Computed values

hexagonal GaN, C_Ga–V_Ga pair | r2SCAN | lowest energy found at a separation of 4.5 Å relative to the nearest-neighbor pair (charge state -2): 1.27 eV
monoclinic HfO2 (P21/c), C on O's site next to Lu on Hf's site | r2SCAN | lowest energy found at a separation of 3.84 Å relative to the nearest-neighbor pair (charge state -3): -0.51 eV | lowest energy found at a separation of 4.02 Å relative to the nearest-neighbor pair (charge state -3): -0.47 eV | lowest energy found at a separation of 4.24 Å relative to the nearest-neighbor pair (charge state -3): -0.46 eV | lowest energy found at a separation of 4.36 Å relative to the nearest-neighbor pair (charge state -3): -0.51 eV | lowest energy found at a separation of 4.45 Å relative to the nearest-neighbor pair (charge state -3): -0.46 eV | lowest energy found at a separation of 4.49 Å relative to the nearest-neighbor pair (charge state -3): -0.34 eV
wurtzite AlN (#186), Be_Al–Si_Al pair | r2SCAN | lowest energy found at a separation of 4.37 Å relative to the nearest-neighbor pair (charge state 0): 0.20 eV